| crystal | space group | system | method | remark | result |
|---|---|---|---|---|---|
| 1T-hafnium disulfide | #164 | Si(i) defect | r2SCAN+rVV10 | the guest may have taken a host atom's site | distance between Si and its nearest neighbor S in the +4 charge state 2.14 Å; distance between Si and its nearest neighbor S in the +2 charge state 2.23 Å |
| wurtzite cadmium sulfide | #186 | Si(Cd) defect | r2SCAN+rVV10 | - | distance between Si and its nearest neighbor S in the +2 charge state 2.17 Å; Δr(Si) from the lattice site, q = +2 0.01 Å |